{"formula": "the reaction MoI4* + Si* → MoI3* + SiI* on Si-terminated hexagonal MoSi2(10-11)", "xc": "rev-vdW-DF2", "remark": "the surface itself rearranges; a lower path, on which other bonds change too, may exist", "breaking Mo-I bond distance at the TS [Å]": 3.62, "I···Si distance in the TS geometry (bond making) [Å]": 3.12, "abs(ν_imag) at the TS, rigid slab [1/cm]": 56, "transition-state net Bader charge of the adsorbate [e]": -0.70, "change in forward activation energy on including zero-point energy [eV]": -0.01}
{"formula": "I atom transfer from adsorbed MoOI to the Si-terminated Mo3Si(110) surface, leaving MoO*", "xc": "rev-vdW-DF2", "breaking Mo-I bond distance at the TS [Å]": 4.12, "abs(ν_imag) at the TS, rigid slab [1/cm]": 24, "transition-state net Bader charge of the adsorbate [e]": -1.04, "change in forward activation energy on including zero-point energy [eV]": 0.00}